First-principles data

oxygen at an interstitial site near the junction of orthorhombic-phase Hf0.5Zr0.5O2(100) and amorphous SiO2, 1.0 Å from interface 2 in a-SiO2, bonded to 1 O for q = +2 and to 1 Hf + 1 Si for q = -2 / TASK (remark: one site in one model; a metastable level in HSE06; includes a wider rearrangement of the stack; the same calculation in HSE06 missed its lab check) / position of the +1/0 level above the valence-band top of orthorhombic Hf0.5Zr0.5O2: 2.29 eV
an O vacancy near the interface of orthorhombic Hf0.5Zr0.5O2(100) on amorphous Al2O3, 1.3 Å into the amorphous Al2O3 from interface 1, at a site bonded to 3 Al / TASK (remark: one site in one model; includes a wider rearrangement of the stack; not converged with the cell's size; a lower structure may be missing; the same calculation in HSE06 missed its lab check) / position of the +2/0 level above the valence-band top of orthorhombic Hf0.5Zr0.5O2: 3.08 eV